First-principles data

We ran r2SCAN+SOC on the (101) surface of InGa2Te4 [I-42m] (10.9 Å film) and found that its E_vac − E_CBM is 4.74 eV.
We ran HISS on the (100) facet of AcBr₂I [Cmcm, orthorhombic] (9.6 Å film) and found that its E_vac − E_CBM is 2.64 eV.
We ran SCAN+rVV10 on the (100) surface of HfZrSn2S8 [I-4m2] (4.2 Å film) and found that its E_vac − E_CBM is 4.32 eV.
We ran r2SCAN+D4 on the (10-10) surface of Sr2CaO3 [P-3m1] (9.2 Å film) and found that its E_vac − E_CBM is 1.82 eV.
We ran r2SCAN+SOC on the (100) facet of Rb₂ZnAsH [P2₁/m, monoclinic] (13.4 Å film) and found that its E_vac − E_CBM is 0.59 eV.
We ran WC on a sheet of SnPtSe₄ and found that its E_vac − E_CBM is 4.68 eV.
We ran HISS+SOC on a sheet of Sn₂PtSe₆ [C2/m, monoclinic] (1 layer) (remark: doubtful: this k-mesh is coarse for a metal) and found that its E_vac − E_CBM is 4.54 eV.
We ran HSE06 on the (100) facet of Ba₃SiCl₂ [Immm, orthorhombic] (4.7 Å film) and found that its E_vac − E_CBM is 1.70 eV.
When a sheet of 16H polytype of CdI₂ [P6₃mc, hexagonal] (2 layers) is calculated with HSE12s, the E_vac − E_CBM is 3.63 eV.
We ran HSE06 on the (010) facet of In₅N₂P₃ [Cm, monoclinic] (5.8 Å film) and found that its E_vac − E_CBM is 4.14 eV.
We ran MS-B86bl on the (001) facet of SrOsO₃ [C2/m, monoclinic] (16.4 Å film) and found that its E_vac − E_CBM is 3.85 eV.
When the (112̄0) facet of RbKAg₂Te₂ [P3̄m1, trigonal] (7.1 Å film) is calculated with HSE06, the E_vac − E_CBM is 2.69 eV.
We ran mBEEF on the (112̄0) facet of MgZnS₂ [P3m1, trigonal] (5.8 Å film) and found that its E_vac − E_CBM is 3.02 eV.
We ran PBEsol+D3(BJ) on the (100) facet of Cu₂InAlTe₄ [I4̄, tetragonal] (12.2 Å film) and found that its E_vac − E_CBM is 3.58 eV.
When the (001) surface of K2TlVSe4 [I-42m] (7.6 Å film) is calculated with HSE12, the E_vac − E_CBM is 3.41 eV.
We ran HSE06 on a neutral Al vacancy in a sheet of NaAlP2Se6 (40-atom cell) and found that its E_vac − E_CBM is 6.16 eV.
When the (100) facet of Cd₃Hg₂S₄Te [Imm2, orthorhombic] (8.5 Å film) is calculated with HISS, the E_vac − E_CBM is 4.19 eV.
When the (100) surface of YRuO3 [Pnma] (11.6 Å film) is calculated with r2SCAN, the E_vac − E_CBM is 4.26 eV.
We ran HSE06 on a sheet of Sn₂PtS₄Se₂ (remark: doubtful) and found that its E_vac − E_CBM is 4.61 eV.
When the (010) surface of LaY2ScO6 [Cm] (5.6 Å film) is calculated with r2SCAN, the E_vac − E_CBM is 1.17 eV.
We ran HISS on the (112̄0) facet of CaMg₂PBi [P3m1, trigonal] (4.5 Å film) and found that its E_vac − E_CBM is 2.88 eV.
When a sheet of Pd₃V₂S₈ [P3̄m1, trigonal] (1 layer) is calculated with r2SCAN+D3(BJ), the E_vac − E_CBM is 5.16 eV.
We ran HSE06 on the (010) facet of Rb₂TiBr₄I₂ [C2/m, monoclinic] (15.0 Å film) and found that its E_vac − E_CBM is 4.35 eV.
We ran N12-SX on the (110) facet of Cd₂OTe [I4̄2d, tetragonal] (6.1 Å film) (remark: doubtful: this k-mesh is coarse for a metal) and found that its E_vac − E_CBM is 3.81 eV.
We ran PBEsol on the (010) facet of NaO₂Br [P2₁/c, monoclinic] (5.7 Å film) and found that its E_vac − E_CBM is 2.79 eV.
We ran PBEsol on a (110) film of HfO2 (about 11 Å thick, with S for the outermost O) and found that its E_vac − E_CBM is 3.90 eV.
We ran r2SCAN+rVV10 on a sheet of CrSeI [Pmmn, orthorhombic] (3 layers) and found that its E_vac − E_CBM is 5.35 eV.
We ran r2SCAN on the (010) surface of Li2CdGeS4 [Pmn21] (13.6 Å film) and found that its E_vac − E_CBM is 3.32 eV.
When a sheet of ilmenite-type SnTiO₃ [R3̄, rhombohedral] (2 layers) is calculated with MS2, the E_vac − E_CBM is 3.32 eV.
We ran r2SCAN on the (010) facet of GaAl₄PAs₄ [Cm, monoclinic] (6.0 Å film) and found that its E_vac − E_CBM is 4.95 eV.
When the (11-20) surface of PbGeTeO6 [P312] (7.7 Å film) is calculated with PBEsol, the E_vac − E_CBM is 4.94 eV.
When the (010) surface of InGa2BAs4 [Cm] (5.9 Å film) is calculated with HSE03, the E_vac − E_CBM is 4.83 eV.